Computed values

Crystal, System, Theory, Remark, Result
Sn_Ga with added H near the a-Al₂O₃/a-InGa₃Zn₂O₈ interface, 2.2 Å into the amorphous InGa3Zn2O8 from interface 1, HISS, one site in one model; not checked against measurements, "passivation reaction energy at the midgap Fermi level of amorphous InGa₃Zn₂O₈, chemical potential set by H₂ molecules (negative if exothermic) -1.78 eV"
carbon dangling bond (three silicon neighbors) with added hydrogen near the interface between SiO₂ and the polar faces of 4H-SiC (model 3), "0.9 Å into the 4H-SiC from interface 2, the C face, (000-1), of 4H-SiC against SiO2", hybrid DFT (HSE06), one site in one model; a lower structure may be missing; this method missed its lab check, "ΔE_rxn of passivation by atom exchange with molecular H₂ (< 0 if exothermic, mid-gap Fermi level in 4H-SiC) -2.10 eV"
Mg_Ga with added H near the a-HfO₂/a-InGa₃Zn₂O₈ interface, 2.9 Å into the amorphous InGa3Zn2O8 from interface 1, HISS, one site in one model; not checked against measurements, "passivation reaction energy at the midgap Fermi level of amorphous InGa₃Zn₂O₈, chemical potential set by H₂ molecules (negative if exothermic) -2.61 eV"
V_O + H near the interface of a-Al₂O₃ on a-InGaZnO₄, 0.2 Å into the amorphous InGaZnO4 from interface 1, hybrid DFT (HSE06), one site in one model; a lower structure may be missing; the passivant doesn't stay bonded at the defect; its depth differs with its charge; not checked against measurements, "passivation reaction energy at the midgap Fermi level of amorphous InGaZnO₄, chemical potential set by H₂ molecules (negative if exothermic) -1.81 eV"
N dangling bond (backed by three Ga) with added H near the interface of SiO2 on GaN(1-100), 1.0 Å into the GaN from interface 1, hybrid DFT (HSE06), one site in one model; a lower structure may be missing; not checked against measurements, passivation energy ΔE_pass w.r.t. molecular H₂ at E_F − E_VBM = E_g/2 in GaN (< 0 if exothermic) -2.52 eV
a Si dangling bond (backed by two Si and one O) with added H near the interface of La-doped HfO2/SiO2 on Si(001), "0.4 Å into the Si from interface 4, the lower (001) face of Si against SiO2", DFT (r2SCAN), one site in one model; a lower structure may be missing; the same calculation in HSE06 missed its lab check, "passivation reaction energy referenced to molecular H₂ (E_F at Si mid-gap, negative = exothermic) -1.33 eV"
"a Si dangling bond (backed by one Ge, one O and one Si) with added H near the interface of HfO2/SiO2 on Si0.5Ge0.5(001) strained to Si", "0.6 Å into the Si0.5Ge0.5 from interface 1, the upper (001) face of Si0.5Ge0.5 against SiO2", hybrid DFT (HSE06), one site in one model; a lower structure may be missing; this method missed its lab check, passivation energy ΔE_pass w.r.t. molecular H₂ at E_F − E_VBM = E_g/2 in Si₀.₅Ge₀.₅ (< 0 if exothermic) -1.25 eV
Si dangling bond (backed by three O) with added H near the interface of SiO2 on Si(110), 4.3 Å into the amorphous SiO2 from interface 2, DFT (r2SCAN), one site in one model; a lower structure may be missing; the same calculation in HSE06 missed its lab check, "passivation reaction energy referenced to molecular H₂ (E_F at Si mid-gap, negative = exothermic) -1.76 eV"
O vacancy with added H near the interface of orthorhombic Hf0.5Zr0.5O2(100) on amorphous SiO2, 0.7 Å into the orthorhombic Hf0.5Zr0.5O2 from interface 1, hybrid DFT (HSE06), one site in one model; the passivant doesn't stay bonded at the defect; includes a wider rearrangement of the stack; its depth differs with its charge; not checked against measurements, passivation reaction energy (negative if exothermic) exchanging atoms with H2 molecules (Fermi level at mid-gap of orthorhombic Hf0.5Zr0.5O2) -1.11 eV
defect complex V_O + 2 H near the heterointerface of an amorphous HfO₂ film on amorphous InGaZnO₄, 0.0 Å into the amorphous HfO2 from interface 1, hybrid DFT (HSE06), one site in one model; includes a wider rearrangement of the stack; a lower structure may be missing; the passivant doesn't stay bonded at the defect; its depth differs with its charge; not checked against measurements, "passivation reaction energy at the midgap Fermi level of amorphous InGaZnO₄, chemical potential set by H₂ molecules (negative if exothermic) -3.78 eV"
V_O + H near the interface of a-HfO₂ on a-In₂O₃, 2.4 Å into the amorphous In2O3 from interface 1, DFT (r2SCAN), one site in one model; a lower structure may be missing; the passivant doesn't stay bonded at the defect; includes a wider rearrangement of the stack; not checked against measurements, "passivation reaction energy at the midgap Fermi level of amorphous In₂O₃, chemical potential set by H₂ molecules (negative if exothermic) -1.43 eV"
Al on In's site with added H near the interface of amorphous Al2O3 on bixbyite In2O3(001), 1.1 Å into the bixbyite In2O3 from interface 1, HISS, one site in one model; not checked against measurements, reaction energy ΔE for passivation with a reservoir of H₂ molecules and the Fermi level in the middle of the bixbyite In₂O₃ band gap (exothermic if ΔE < 0) -2.85 eV
defect complex V_O + 2 H near the heterointerface of an amorphous SiO₂ film on amorphous InGaZnO₄, 0.7 Å into the amorphous InGaZnO4 from interface 2, DFT (r2SCAN), one site in one model; a lower structure may be missing; the passivant doesn't stay bonded at the defect; includes a wider rearrangement of the stack; an unsure charge correction; its depth differs with its charge; not checked against measurements, "passivation reaction energy at the midgap Fermi level of amorphous InGaZnO₄, chemical potential set by H₂ molecules (negative if exothermic) -3.02 eV"
Ge dangling bond (backed by three Ge) with added H near the interface of nitrided GeO2 on Ge(001), 0.9 Å into the Ge from interface 2, hybrid DFT (HSE06), one site in one model; a lower structure may be missing; not checked against measurements, "passivation reaction energy referenced to molecular H₂ (E_F at Ge mid-gap, negative = exothermic) -0.35 eV"
defect complex V_O + 2 H near the heterointerface of an amorphous Al₂O₃ film on amorphous In₃GaZn₂O₈, 5.2 Å into the amorphous Al2O3 from interface 1, DFT (r2SCAN), one site in one model; a nearby site is lower; a lower state of another sort isn't counted; a lower structure may be missing; the passivant doesn't stay bonded at the defect; not checked against measurements, "passivation reaction energy at the midgap Fermi level of amorphous In₃GaZn₂O₈, chemical potential set by H₂ molecules (negative if exothermic) -1.16 eV"
N dangling bond (backed by two Si) with added H near the interface of SiO2 on Si3N4 (model 2), 0.9 Å into the amorphous Si3N4 from interface 2, HISS, one site in one model; a lower structure may be missing; not checked against measurements, "passivation reaction energy at the midgap Fermi level of amorphous Si₃N₄, chemical potential set by H₂ molecules (negative if exothermic) -1.63 eV"